First-principles data

Crystal & Case & Functional & Remark & Electron barrier (interface that the polarization points away from) [eV] & Electron barrier (interface that the polarization points toward) [eV] & Hole barrier (interface that the polarization points away from) [eV] & Hole barrier (interface that the polarization points toward) [eV] \\
\hline
hexagonal wurtzite Zn$_{0.67}$Mg$_{0.33}$O(0001) slab between the Al-terminated (001) surfaces of two NiAl electrodes shorted together & N = 8 cation planes, zigzag-chain ordering of the minority cation, NiAl (CsCl type) strained to the film, monodomain & PBEsol with a finer k-mesh on r2SCAN+rVV10 geometries & the same calculation in HSE06 missed its lab check; an interface reacted; sensitive to the k-mesh; carriers spilled into the film in r2SCAN+rVV10, so barriers and fields reflect a pinned band edge, not the interface & -0.71 & -0.35 & 2.32 & 1.96 \\